crystal & system & method & remark & core-level Ir 4f7/2 binding energy (from the Fermi level, calibrated to one measured line) [eV] & core-level Ir 4f7/2 binding-energy shift (relative to the substrate's own line) [eV] & initial-state part of the Ir 4f7/2 shift (relative to the substrate's own line) [eV] & final-state (screening) part of the Ir 4f7/2 shift (relative to the substrate's own line) [eV] \\
\hline
(111) surface of iridium with 25% of its fcc hollows occupied by oxygen in a 2×2 superstructure & surface Ir atom (bonded to O and 9 Ir, and to O of the adsorbate; 1.1 Å below the adsorbate-free surface's top heavy atom; one of 2 alike) beside reacted H2O2 (split into 2 × OH (on Ir)), adsorbed at an areal density of 0.98/nm² & r2SCAN ΔSCF on r2SCAN+rVV10 geometries & other products may be lower & 61.12 & 0.31 & 0.24 & 0.07 \\